Computed values

| Formula | Symmetry | System | Method | Result |
|---|---|---|---|---|
| Fe3Ga2Si4 | Cmcm | on the lattice of Fe3Al2Si4 | DFT (r2SCAN) | density of electronic states g(E) within roughly 0.4 eV on either side of the Fermi level 0.279 states/eV per atom |
| Sr2Mn3Sb2O2 | I4/mmm | ferromagnetic (100) planes stacked antiferromagnetically | DFT (r2SCAN) | net magnetization 0.00 μB per atom |